DFT results

Ca3La3As2PS3 (Cm) by HSE06 => average distance from the La site to its 6 nearest neighbors 2.984 Å